Computed values

Formula; Symmetry; Case; Method; Result
monoclinic Ag1 Ga2 Na1 O4; Pc; temperature: 300; r2SCAN meta-GGA; "κL along the highest-κ direction at 300 K (r2SCAN, BTE) 3.33 W/m·K; isotope-pure κph at T = 300 K, averaged over directions (BTE, r2SCAN) 3.05 W/m·K; Γ_4ph/Γ_total of heat-carrying phonons at 300 K (r2SCAN, BTE) 14.7 %; Λ50 at 300 K (phonon BTE, r2SCAN) 44.5 nm; phononic thermal conductivity κph parallel to the crystallographic a axis at 300 K from the BTE at the r2SCAN level 3.21 W/m·K; lattice thermal cond. κ_latt ∥ b (T = 300 K, r2SCAN, Boltzmann eq.) 2.68 W/m·K"
wurtzite-stannite Cu2MgSiSe4; -; -; r2SCAN meta-GGA; "κL along the highest-κ direction at 300 K (r2SCAN, BTE) 3.74 W/m·K; isotope-pure κph at T = 300 K, averaged over directions (BTE, r2SCAN) 3.57 W/m·K; Γ_4ph/Γ_total of heat-carrying phonons at 300 K (r2SCAN, BTE) 13.5 %; Λ50 at 300 K (phonon BTE, r2SCAN) 130.9 nm; phononic thermal conductivity κph parallel to the crystallographic a axis at 300 K from the BTE at the r2SCAN level 3.74 W/m·K; lattice thermal cond. κ_latt ∥ b (T = 300 K, r2SCAN, Boltzmann eq.) 3.08 W/m·K"
tetragonal Ag1 Al1 Mg2 Te4; I-42m; -; r2SCAN meta-GGA; κL along the highest-κ direction at 300 K (r2SCAN, BTE) 2.90 W/m·K
tetragonal S1 Te1 Zn2; I-42d; temperature: 300; r²SCAN+rVV10; "κL along the highest-κ direction at 300 K (r2SCAN, BTE) 13.92 W/m·K; isotope-pure κph at T = 300 K, averaged over directions (BTE, r2SCAN) 14.82 W/m·K; Γ_4ph/Γ_total of heat-carrying phonons at 300 K (r2SCAN, BTE) 20.0 %; Λ50 at 300 K (phonon BTE, r2SCAN) 198.4 nm; phononic thermal conductivity κph parallel to the crystallographic a axis at 300 K from the BTE at the r2SCAN level 13.87 W/m·K; lattice thermal cond. κ_latt ∥ b (T = 300 K, r2SCAN, Boltzmann eq.) 13.87 W/m·K"
monoclinic bismuth diselenide; C2/m; -; r²SCAN+rVV10; κL along the highest-κ direction at 300 K (r2SCAN, BTE) 1.97 W/m·K
trigonal Ba1 Cu2 Ge1 S4; P3121; -; r2SCAN meta-GGA; κL along the highest-κ direction at 300 K (r2SCAN, BTE) 1.84 W/m·K
La3Sc2Ga3O12 garnet; -; -; r2SCAN meta-GGA; κL along the highest-κ direction at 300 K (r2SCAN, BTE) 6.62 W/m·K
rhombohedral molybdenum(IV) selenide; R3m; -; r²SCAN+rVV10; κL along the highest-κ direction at 300 K (r2SCAN, BTE) 49.71 W/m·K
monoclinic As1 Sb1 Se3; P21/c; temperature: 300; r²SCAN+rVV10; "κL along the highest-κ direction at 300 K (r2SCAN, BTE) 2.68 W/m·K; isotope-pure κph at T = 300 K, averaged over directions (BTE, r2SCAN) 1.66 W/m·K; Γ_4ph/Γ_total of heat-carrying phonons at 300 K (r2SCAN, BTE) 9.4 %; Λ50 at 300 K (phonon BTE, r2SCAN) 21.8 nm; phononic thermal conductivity κph parallel to the crystallographic a axis at 300 K from the BTE at the r2SCAN level 1.61 W/m·K; lattice thermal cond. κ_latt ∥ b (T = 300 K, r2SCAN, Boltzmann eq.) 0.64 W/m·K"
hexagonal C3 Co1 N3 Sr3; P63/m; -; r2SCAN meta-GGA; κL along the highest-κ direction at 300 K (r2SCAN, BTE) 3.26 W/m·K
tetragonal As4 Mg2 Si1 Sn1; I-4; -; r2SCAN meta-GGA; κL along the highest-κ direction at 300 K (r2SCAN, BTE) 14.31 W/m·K
monoclinic Ag1 Al1 Cd1 Te3; Cm; -; r2SCAN meta-GGA; κL along the highest-κ direction at 300 K (r2SCAN, BTE) 2.29 W/m·K
rhombohedral Ag1 La1 O2; R-3m; -; r2SCAN meta-GGA; κL along the highest-κ direction at 300 K (r2SCAN, BTE) 9.46 W/m·K
orthorhombic discandium trisulfide; Fddd; -; r²SCAN+rVV10; κL along the highest-κ direction at 300 K (r2SCAN, BTE) 6.10 W/m·K
monoclinic Ga2 Se6 Zn3; Cm; temperature: 300, grain: 20; r2SCAN meta-GGA; "κL along the highest-κ direction at 300 K (r2SCAN, BTE) 7.33 W/m·K; isotope-pure κph at T = 300 K, averaged over directions (BTE, r2SCAN) 7.03 W/m·K; Γ_4ph/Γ_total of heat-carrying phonons at 300 K (r2SCAN, BTE) 8.1 %; Λ50 at 300 K (phonon BTE, r2SCAN) 122.6 nm; phononic thermal conductivity κph parallel to the crystallographic a axis at 300 K from the BTE at the r2SCAN level 6.96 W/m·K; lattice thermal cond. κ_latt ∥ b (T = 300 K, r2SCAN, Boltzmann eq.) 6.43 W/m·K"
monoclinic Ba1 Ce2 O6 Sr1; P21/m; -; r2SCAN meta-GGA; κL along the highest-κ direction at 300 K (r2SCAN, BTE) 1.76 W/m·K
chalcopyrite zinc silicon diphosphide; I-42d; -; r2SCAN meta-GGA; κL along the highest-κ direction at 300 K (r2SCAN, BTE) 28.00 W/m·K
trigonal I1 In1 O6 Sr1; P-31c; -; r2SCAN meta-GGA; "κL along the highest-κ direction at 300 K (r2SCAN, BTE) 6.06 W/m·K; r2SCAN isotope effect P = (κ_pure − κ_nat)/κ_nat on the lattice thermal conductivity at 300 K 0.15 %"
Zn4Ta2O9; P-3c1; -; r2SCAN meta-GGA; κL along the highest-κ direction at 300 K (r2SCAN, BTE) 3.10 W/m·K
trigonal La1 O6 Pd1 Sb1; P312; -; r2SCAN meta-GGA; κL along the highest-κ direction at 300 K (r2SCAN, BTE) 9.98 W/m·K
NdAsO4; I41/a; -; r2SCAN meta-GGA; κL along the highest-κ direction at 300 K (r2SCAN, BTE) 9.42 W/m·K
monoclinic Cu2 Ga2 S1 Se3; C2; -; r²SCAN+rVV10; κL along the highest-κ direction at 300 K (r2SCAN, BTE) 8.11 W/m·K
orthorhombic Mg5 S1 Se4; Cmc21; temperature: 300; r2SCAN meta-GGA; "κL along the highest-κ direction at 300 K (r2SCAN, BTE) 12.90 W/m·K; isotope-pure κph at T = 300 K, averaged over directions (BTE, r2SCAN) 11.17 W/m·K; Γ_4ph/Γ_total of heat-carrying phonons at 300 K (r2SCAN, BTE) 11.8 %; Λ50 at 300 K (phonon BTE, r2SCAN) 127.4 nm; phononic thermal conductivity κph parallel to the crystallographic a axis at 300 K from the BTE at the r2SCAN level 8.64 W/m·K; lattice thermal cond. κ_latt ∥ b (T = 300 K, r2SCAN, Boltzmann eq.) 10.37 W/m·K"
β-Sr2SiO4; P21/c; -; r2SCAN meta-GGA; κL along the highest-κ direction at 300 K (r2SCAN, BTE) 2.33 W/m·K